r2SCAN+SOC run on CuGaSi2Sr (I-4m2, #119), (100) surface, film 8.5 angstroms in thickness finished: WF = 3.59 eV
DFT (r2SCAN) run on AlCdSSb (R3m, #160) finished: average volume per atom = 27.3 Å³ per atom
DFT (r2SCAN) run on WFeIr2 (I4/mmm), (100) surface, 5.7 Å film finished: electronic DOS in a window of about ±0.2 eV centered on the Fermi energy = 1.027 states/eV per atom, spin polarisation near the Fermi level = 0.40 %, max. atomic spin moment ms = 3.140 Bohr magnetons
DFT (LDA) run on IrRhNi2Al4 (P4/mmm), (110) surface, 6.2 Å film finished: WF = 4.89 eV
DFT-PBEsol run on 2H-WTe2 (P63/mmc), Al substituting for W, 1 in 8 (remark: doubtful: it includes the strain energy of another functional's geometry) finished: substitutional energy = 1.35 eV
DFT (r2SCAN) run on CCrHfN (P3m1, #156), neutral V_C defect (site 2 of 3), 48-atom supercell finished: electronic DOS in a window of about ±0.4 eV centered on the Fermi energy = 0.221 states/eV per atom, spin polarisation near the Fermi level = 20.64 %, total spin magnetic moment of the cell = 32.53 Bohr magnetons, max. atomic spin moment ms = 2.560 Bohr magnetons
DFT-PBEsol run on CaGeO3 wollastonite (P-1), Pt substituting for Ge (site 2 of 3), 1 in 6 finished: total spin magnetic moment of the cell = 2 Bohr magnetons, max. atomic spin moment ms = 0.657 Bohr magnetons
MACE-MPA-0 (machine-learned potential) run on CaTiO3 (R-3), neutral Ca-on-Ti antisite, 40-atom cell, from the pure elements (remark: doubtful) finished: formation energy E_f = 4.88 eV
r2SCAN+rVV10 run on Ga3Ni2Ru (P4/mmm, #123), (110) surface, film 8.5 angstroms in thickness finished: surface energy per unit area = 1.64 J m-2
r2SCAN+rVV10 run on Co3Cu (R-3m, #166), (11-20) surface, film 3.7 angstroms in thickness finished: net spin moment = 1.47 Bohr magnetons per atom
hybrid DFT (HSE06) run on Ca2FeMoO6 (P21/c), (010) surface, 5.5 Å film finished: calculated VBM–CBM gap = 1.17 eV
DFT (r2SCAN) run on Pd4Si4Sr, (100)-oriented slab, approximately 8 Å thick, indexed in the ordered unit cell, with Cu on the outermost Pd sites finished: WF = 4.31 eV
r2SCAN-L run on Ag2PtY (I4/mmm, #139) (remark: doubtful: it includes the strain energy of another functional's geometry) finished: formation energy per atom = -0.57 eV per atom
DFT-PBEsol run on KRh2P2 (I4/mmm) finished: formation energy per atom = -0.76 eV per atom
r2SCAN+rVV10 run on MgHf2Ni2 (P4/mbm) finished: electronic DOS in a window of about ±0.2 eV centered on the Fermi energy = 0.658 states/eV per atom
BLYP run on NiSi2Zr (Cmcm, #63), Co_Ni defect, substitution level 1/8 (remark: doubtful: it includes the strain energy of another functional's geometry) finished: substitutional energy = -0.06 eV